Simulation summary

According to r²SCAN, MoTa7 [No. 123] (-1% biaxial strain parallel to (001)) has a theoretical band gap of 0.00 eV.

According to PBEsol+SOC, Co2MgGe [No. 123] has a theoretical band gap of 0.00 eV.